CCSD(T)//ωB97X-D3(BJ) predicts that the SnH₃⁺ + SiH₃ + 2e⁻ channel in electron ionization of gas-phase SnH₃(SiH₃) (remark: not checked against measurements) has a thermochemical threshold energy at 0 K of 10.45 eV.
ωB97M-V//ωB97X-D3(BJ) predicts that the dissociation of an isolated WO₂I molecule into WOI and O⁻ upon capture of a free electron (remark: not checked against measurements) has a thermochemical threshold energy at 0 K of 5.50 eV.
r2SCAN-D4//ωB97X-D3(BJ) gives the gas-phase dissociative ionization e⁻ + Ru(CO)(CNMe) → Ru(CNMe)⁺ + CO + 2 e⁻ (CNMe: methyl isocyanide) (remark: not checked against measurements; a ground state's spin is unsure) a thermochemical threshold energy at 0 K of 8.82 eV.
ωB97M-V//ωB97X-D3(BJ) gives the formation of the GaCl(OH)⁺/OH⁻ ion pair in electron collisions with free GaCl(OH)₂ molecules (remark: not checked against measurements) a thermochemical threshold energy at 0 K of 10.49 eV.
PBE0-D3(BJ)//ωB97X-D3(BJ) predicts that the gas-phase dissociative electron attachment e⁻ + MgH(NH2) → MgH⁻ + NH2 (remark: not checked against measurements) has a thermochemical threshold energy at 0 K of 2.62 eV.
B2GP-PLYP-D3(BJ)//ωB97X-D3(BJ) gives the gas-phase ion-pair formation e⁻ + Y(SH)2 → Y(SH)⁺ + SH⁻ + e⁻ (remark: not checked against measurements) a thermochemical threshold energy at 0 K of 7.78 eV.
ωB97M-V//ωB97X-D3(BJ) gives the gas-phase dissociative ionization e⁻ + SnCl2(NMe2) → SnCl(NMe2)⁺ + Cl + 2 e⁻ (remark: not checked against measurements; a structure keeps a stray imaginary mode) a thermochemical threshold energy at 0 K of 10.07 eV.
PBE0-D3(BJ)//ωB97X-D3(BJ) gives the gas-phase dissociative electron attachment e⁻ + 4-MeC6H4NH2 → C7H8N⁻ (SMILES Cc1ccc([NH])cc1) + H (parent molecule: 4-methylaniline) (remark: not checked against measurements) a thermochemical threshold energy at 0 K of 2.33 eV.
r2SCAN-D4//ωB97X-D3(BJ) gives dissociative electron attachment to gas-phase MoOCl₄ yielding MoOCl₃⁻ + Cl (remark: not checked against measurements) a thermochemical threshold energy at 0 K of -0.48 eV.
B2GP-PLYP-D3(BJ)//ωB97X-D3(BJ) gives the dissociation of an isolated PdF₄ molecule into PdF₃ and F⁻ upon capture of a free electron (remark: not checked against measurements) a thermochemical threshold energy at 0 K of -1.73 eV.
CCSD(T)//ωB97X-D3(BJ) gives the gas-phase dissociative ionization e⁻ + GeCl2(OMe) → GeCl(OMe) + Cl⁺ + 2 e⁻ (remark: not checked against measurements) a thermochemical threshold energy at 0 K of 14.68 eV.
r2SCAN-D4//ωB97X-D3(BJ) predicts that the gas-phase dissociative electron attachment e⁻ + SeEtF → SeF⁻ + C2H5 (remark: not checked against measurements) has a thermochemical threshold energy at 0 K of 0.35 eV.
PBE0-D3(BJ)//ωB97X-D3(BJ) gives the gas-phase dissociative electron attachment e⁻ + Si(O)MeF → SiOF⁻ + CH3 (remark: not checked against measurements) a thermochemical threshold energy at 0 K of 0.88 eV.
B2GP-PLYP-D3(BJ)//ωB97X-D3(BJ) predicts that the gas-phase dissociative ionization e⁻ + Ru(MeCp)H → RuH + MeCp⁺ + 2 e⁻ (remark: not checked against measurements; a ground state's spin is unsure) has a thermochemical threshold energy at 0 K of 11.97 eV.
ωB97M-V//ωB97X-D3(BJ) gives the gas-phase dissociative ionization e⁻ + Mo(cod)(CO) → Mo(cod)⁺ + CO + 2 e⁻ (cod: 1,5-cyclooctadiene) (remark: not checked against measurements; far from the other functionals; a ground state's spin is unsure) a thermochemical threshold energy at 0 K of 7.45 eV.
r2SCAN-D4//ωB97X-D3(BJ) gives electron-attachment-induced OH loss from gas-phase YO(OH) giving YO⁻ (remark: not checked against measurements) a thermochemical threshold energy at 0 K of 3.46 eV.
ωB97M-V//ωB97X-D3(BJ) predicts that the gas-phase ion-pair formation e⁻ + GeMeCl → GeMe⁺ + Cl⁻ + e⁻ (remark: not checked against measurements) has a thermochemical threshold energy at 0 K of 7.48 eV.
ωB97M-V//ωB97X-D3(BJ) predicts that SSCl⁺ formation from gas-phase S₂Cl₂ (e⁻ + S₂Cl₂ → SSCl⁺ + Cl + 2e⁻) (parent molecule: disulfur dichloride) (remark: not checked against measurements) has a thermochemical threshold energy at 0 K of 11.28 eV.
r2SCAN-D4//ωB97X-D3(BJ) gives the gas-phase dissociative electron attachment e⁻ + InH(OMe)2 → In(OMe)2 + H⁻ (remark: not checked against measurements) a thermochemical threshold energy at 0 K of 2.00 eV.
CCSD(T)//ωB97X-D3(BJ) gives the dissociation of an isolated Al(CF₃)Cl₂ molecule into Al(CF₃)Cl and Cl⁻ upon capture of a free electron (remark: not checked against measurements) a thermochemical threshold energy at 0 K of 1.48 eV.
ωB97M-V//ωB97X-D3(BJ) predicts that the gas-phase dissociative ionization e⁻ + SiHF2Cl → SiHFCl + F⁺ + 2 e⁻ (remark: not checked against measurements) has a thermochemical threshold energy at 0 K of 24.27 eV.
r2SCAN-D4//ωB97X-D3(BJ) predicts that the gas-phase dissociative ionization e⁻ + InMe2(OPh) → InMe(OPh)⁺ + CH3 + 2 e⁻ (remark: not checked against measurements) has a thermochemical threshold energy at 0 K of 9.10 eV.
ωB97M-V//ωB97X-D3(BJ) gives the dipolar dissociation (DD) channel e⁻ + SiHClBrI → H⁻ + [SiClBrI]⁺ + e⁻ (gas phase) (remark: not checked against measurements) a thermochemical threshold energy at 0 K of 10.44 eV.
ωB97M-V//ωB97X-D3(BJ) predicts that the gas-phase ion-pair formation e⁻ + ZnEt2(py) → ZnEt(py)⁺ + C2H5⁻ + e⁻ (py: pyridine) (remark: not checked against measurements) has a thermochemical threshold energy at 0 K of 7.67 eV.
B2GP-PLYP-D3(BJ)//ωB97X-D3(BJ) gives the gas-phase dissociative ionization e⁻ + SiOF(OH) → SiF(OH) + O⁺ + 2 e⁻ (remark: not checked against measurements) a thermochemical threshold energy at 0 K of 19.12 eV.
ωB97M-V//ωB97X-D3(BJ) gives the dipolar dissociation (DD) channel e⁻ + SF₄Cl → Cl⁻ + [SF₄]⁺ + e⁻ (gas phase) (remark: not checked against measurements) a thermochemical threshold energy at 0 K of 8.32 eV.
PBE0-D3(BJ)//ωB97X-D3(BJ) predicts that the gas-phase ion-pair formation e⁻ + Zr(OMe)4(CO) → Zr(OMe)4⁻ + CO⁺ + e⁻ (remark: not checked against measurements) has a thermochemical threshold energy at 0 K of 14.57 eV.
B2GP-PLYP-D3(BJ)//ωB97X-D3(BJ) gives RuI⁺ formation from gas-phase RuOI (e⁻ + RuOI → RuI⁺ + O + 2e⁻) (remark: not checked against measurements; a ground state's spin is unsure) a thermochemical threshold energy at 0 K of 12.70 eV.
CCSD(T)//ωB97X-D3(BJ) gives the gas-phase dissociative electron attachment e⁻ + PEt3 → PEt2 + C2H5⁻ (remark: not checked against measurements) a thermochemical threshold energy at 0 K of 3.25 eV.
PBE0-D3(BJ)//ωB97X-D3(BJ) predicts that dissociative electron attachment to gas-phase InClBr yielding InBr⁻ + Cl (remark: not checked against measurements) has a thermochemical threshold energy at 0 K of 1.39 eV.
CCSD(T)//ωB97X-D3(BJ) predicts that the dipolar dissociation (DD) channel e⁻ + AlOCl₂ → O⁻ + [AlCl₂]⁺ + e⁻ (gas phase) (remark: not checked against measurements) has a thermochemical threshold energy at 0 K of 10.98 eV.
PBE0-D3(BJ)//ωB97X-D3(BJ) gives the gas-phase dissociative ionization e⁻ + NMe3 → CH2NMe2⁺ + H + 2 e⁻ (parent molecule: trimethylamine) a thermochemical threshold energy at 0 K of 9.35 eV.